{"formula": "zinc-blende boron nitride", "case": "Si substitutional on B next to a C substitutional on B, charge +1, spin 1/2, about Cs symmetry, nucleus: B with 4 N at 1.55 to 1.61 Å, 2.58 Å from the atom with the most spin, mean of 2 alike", "xc": "HSE06", "remark": "this charge is never the stable one; in a test radical the isotropic part was over 25% off the all-electron value", "smallest-magnitude ¹¹B A-tensor principal component [MHz]": 2.72, "boron-11 HFC principal value (second largest in magnitude) [MHz]": 3.38, "boron-11 HFC principal value (largest in magnitude) [MHz]": 6.72, "core-polarization contribution to the ¹¹B isotropic hyperfine coupling constant [MHz]": -0.84}